First-principles data

Crystal  Space group  Theory  Heat of formation [eV/atom]
MgBa2SO6  Fm-3m, no. 225  SevenNet-0 (machine-learned potential)  -2.00